[rVV10] Au2P2TeSe3 in P1: compression modulus = 34 GPa
[MACE-MPA-0 (machine-learned potential)] Ba3CdO4 in Cmmm: compression modulus = 48 GPa
[DFT-PBEsol] NbSi in Cmcm: compression modulus = 198 GPa
[PET-OMat-S (machine-learned potential)] WTiSi2 in P21/m: compression modulus = 185 GPa